Calculated properties

wurtzite GaN in P63mc, Fe on Ga's site next to O on N's site, charge +1, spin 5/2, about Cs symmetry, nucleus: Ga with 4 N at 1.94 to 1.95 Å, 3.2 Å from the atom with the most spin by PBEsol on HSE06 geometries => quadrupole coupling eQVzz/h of ⁶⁹Ga -3.94 MHz, net spin on the atom (in its Voronoi cell) 0.017 electrons